DFT results

tetragonal V2ZrB2 (1 0 0) surface [I4/mmm], film thickness 10.2 Å by mBEEF (remark: doubtful: it includes the strain energy of another functional's geometry) => surface energy 3.1 J/m²
Lu2MoO6 [I-42m], (101) surface, 7.7 Å film by r2SCAN => surface energy 0.8 J/m²
monoclinic Ga2Ni5Pt2 (1 1 0) surface [C2/m], film thickness 10.1 Å by MACE-MPA-0 (machine-learned potential) => surface energy 2.0 J/m²
hexagonal NaRb2P (10-10) surface [P63/mmc], film thickness 4.6 Å by PET-OMAD-S (machine-learned potential) => surface energy 0.2 J/m²
monoclinic RhZrSc4 (1 1 0) surface [C2/m], film thickness 12.6 Å by BEEF-vdW (remark: doubtful: it includes the strain energy of another functional's geometry) => surface energy 1.5 J/m²
orthorhombic YGe (1 0 0) surface [Pnma], film thickness 3.9 Å by HSEsol (remark: doubtful: it includes the strain energy of another functional's geometry) => surface energy 1.8 J/m²
orthorhombic AuPt (1 0 0) surface [Cmmm], film thickness 9.7 Å by HSEsol (remark: doubtful: it includes the strain energy of another functional's geometry) => surface energy 2.0 J/m²
orthorhombic Si2CGe (1 0 0) surface [Fmm2], film thickness 5.2 Å by PBEsol => surface energy 1.3 J/m²
Ti4C2O [C2/m], (001) surface, 9.2 Å film by optB88-vdW (remark: doubtful: it includes the strain energy of another functional's geometry) => surface energy 2.4 J/m²
monoclinic Al2GaN3 (1 0 0) surface [C2/m], film thickness 18.5 Å by PBEsol => surface energy 1.3 J/m²
Sr2HgAsSb [Cmc21], (110) surface, 8.8 Å film by r2SCAN => surface energy 0.7 J/m²
monoclinic Y2Fe2CSn2 (0 1 0) surface [C2/m], film thickness 6.1 Å by HSE06 (remark: doubtful: it includes the strain energy of another functional's geometry) => surface energy 0.9 J/m²
monoclinic Ni2VGe (0 1 0) surface [P21/m], film thickness 3.8 Å by HSE06 (remark: doubtful: it includes the strain energy of another functional's geometry) => surface energy 1.7 J/m²
MgTaNi2 [P4/mmm], (110) surface, 8.7 Å film by PET-OMat-S (machine-learned potential) => surface energy 1.6 J/m²
cubic SnInCu (1 1 0) surface [F-43m], film thickness 17.8 Å by HISS (remark: doubtful: it includes the strain energy of another functional's geometry) => surface energy 0.6 J/m²
orthorhombic BiRhCa (0 1 0) surface [Pnma], film thickness 9.3 Å by PBEsol => surface energy 0.8 J/m²